GGA-PBEsol predicts that Co diffusion along the Σ17 (410)[001] symmetric tilt grain boundary in fcc Cu (remark: the same calculation in r2SCAN missed its lab check) has an energy change on segregation from the lowest-energy site in bulk Cu (negative if energetically favourable) of 0.00 eV.